Computed values

Q: What does GGA-PBEsol give for a neutral Li interstitial in Ga3AlP2As2 (space group Pm) (32-atom cell)?
A: The theoretical maximum gap around the Fermi energy is 1.213 eV and the theoretical gap between the highest occupied and lowest unoccupied levels is 0.000 eV.

Task: estimate the GGA-PBEsol result for Co5Fe2Si (space group Pbam, #55).
Answer: electronic DOS in a window of about ±0.4 eV centered on the Fermi energy 0.864 states/eV per atom, spin polarisation of the electronic states near the Fermi level -8.93 % and largest on-site spin moment 2.586 μB

Q: What does MACE-MPA-0 (machine-learned potential) give for Sc substituting for Ta (site 2 of 3) in Al2Ta5TiC4 (space group P-3m1, #164) (1 out of 20)?
A: The substitution energy is -0.12 eV.

Task: estimate the SevenNet-0 (machine-learned potential) result for a neutral S-on-Sn antisite in SnPbS2 (space group P-1, #2) (32-atom cell, μi = μi(pure element)).
Answer: formation energy 1.03 eV

Q: What does GGA-PBEsol give for CoCaF5 (space group C2/c, #15) (remark: not the ground state)?
A: The largest on-site spin moment is 3.046 μB.

Task: estimate the HLE17 result for a HfIn2Cl2Br4(110) slab (space group C2/m, #12) (11.7-Å-thick slab).
Answer: ionization potential (IP) 7.95 eV

Task: estimate the HSE06@PBE result for a two-dimensional crystal of BiSbTe3 (space group P21/m, #11) (2 ML).
Answer: ionization potential (IP) 5.07 eV

Q: What does r²SCAN give for P substituting for Si (site 4 of 5) in Si5C7 (space group Pmm2, #25) (1 out of 20)?
A: The substitution energy is 1.48 eV.

Task: estimate the HSE result for Cd substituting for Zn in ZnAgBa4 (space group P4/mmm, #123) (1 out of 4).
Answer: substitution energy -0.28 eV

Q: What does r2SCAN+SOC give for a Ga2Mg(110) slab (space group I4/mmm, #139) (8.6-Å-thick slab)?
A: The work function is 3.81 eV.

Task: estimate the r2SCAN+rVV10 result for Pt substituting for Fe in Co2FeScSb2 (space group Pmn21, #31) (1 out of 4) (remark: doubtful: it includes the strain energy of another functional's geometry).
Answer: substitution energy -0.01 eV

Task: estimate the HSE result for P substituting for S in Na2FrAsS4 (space group I-42m, #121) (1 out of 16).
Answer: substitution energy 2.34 eV

Q: What does LDA (VWN) give for Au2Hf8SiGeC4 (space group Imm2, #44)?
A: The theoretical band gap Eg is 0.00 eV.

Task: estimate the MEAM (force field) result for a PtCo2(100) slab (space group Pnma, #62) (7.7-Å-thick slab).
Answer: surface energy γ 2.25 J m⁻²

Task: estimate the r2SCAN+SOC result for Hf substituting for Ca in AgCaGe2 (space group Pnma, #62) (1 out of 8).
Answer: electronic DOS in a window of about ±0.4 eV centered on the Fermi energy 0.233 states/eV per atom

Task: estimate the WC result for K2SBr3Cl3 (space group Fmm2, #42).
Answer: atomic volume 27.3 Å^3/atom

Task: estimate the evGW0@r2SCAN result for LaBiO2I2 (space group P4mm).
Answer: theoretical band gap Eg 2.97 eV

Task: estimate the HSE result for a NiMoP(001) slab (space group Pnma, #62) (10.4-Å-thick slab).
Answer: electronic DOS in a window of about ±0.2 eV centered on the Fermi energy 0.390 states/eV per atom

Task: estimate the r²SCAN result for Ru substituting for Fe in Sr3CaFe4O12 (space group P4/mmm) (1 in 8) (remark: doubtful).
Answer: total spin magnetic moment of the cell 31.28 μB

Q: What does HSEsol give for a ZnAu2At4(101) slab (space group I-42m, #121) (5.7-Å-thick slab)?
A: The electron affinity is 2.77 eV.

Q: What does r2SCAN0 give for Ca3SeTe2 (space group P-3m1, #164)?
A: The theoretical band gap Eg is 3.22 eV.

Task: estimate the DSH result for Sb substituting for S in Mg6SSe5 (space group C2/m, #12) (1 out of 4) (remark: doubtful: a hybrid seldom loses a moment, so this one has probably kept a false state from its start).
Answer: theoretical maximum gap around the Fermi energy 1.545 eV, theoretical gap between the highest occupied and lowest unoccupied levels 0.000 eV, total spin magnetic moment of the cell 0.000 μB and largest on-site spin moment 0.000 μB

Q: What does r²SCAN give for a neutral Cl-site vacancy in Cs2OsCl6 (caesium hexachloroosmate) (space group Fm-3m, #225) (calculated in a cell of 36 atoms)?
A: The average outward movement of the atoms coordinating the defect site is 0.073 Å and the maximum host-atom displacement is 0.089 Å.

Q: What does GGA-PBEsol give for Au substituting for Ni in NiTa3 (space group Pm-3n, #223) (1 out of 8)?
A: The substitution energy is 0.09 eV.

Task: estimate the r²SCAN result for an InRh3Mg2(110) slab (space group P4/mmm, #123) (6.6-Å-thick slab).
Answer: electronic DOS in a window of about ±0.2 eV centered on the Fermi energy 0.648 states/eV per atom

Q: What does LDA give for MgSe2 (space group C2/m, #12) (remark: doubtful: it includes the strain energy of another functional's geometry)?
A: The ΔEf is -0.74 eV per atom.

Q: What does MACE-MPA-0 (machine-learned potential) give for AuV5 (space group Cmmm, #65) (remark: without LO-TO splitting)?
A: The highest-frequency Γ mode without LO–TO splitting is 245 cm^-1.

Q: What does r²SCAN give for O substituting for C (site 2 of 8) in NbTa4Hf3C8 (space group Cm, #8) (1 out of 24)?
A: The substitution energy is -3.53 eV.

Q: What does HSE give for As substituting for S (site 4 of 5) in Pb3MgS4 (space group C2/m, #12) (1 out of 24)?
A: The theoretical maximum gap around the Fermi energy is 0.359 eV and the theoretical gap between the highest occupied and lowest unoccupied levels is 0.000 eV.

Task: estimate the N12 result for RuOsPO5 (space group C2/c) (remark: doubtful: it includes the strain energy of another functional's geometry).
Answer: ΔEf -1.08 eV per atom

Task: estimate the r²SCAN result for a thin film exposing the (010) face of ZnBeS2 (approximately 12 Å in thickness, {10-10}-oriented in the parent hexagonal frame, tellurium in place of the outermost sulfur).
Answer: electron affinity 2.88 eV

Q: What does r²SCAN give for Al3CoRu2 (space group P4/nmm, #129) (remark: doubtful: it includes the strain energy of another functional's geometry)?
A: The ΔEf is -0.68 eV per atom.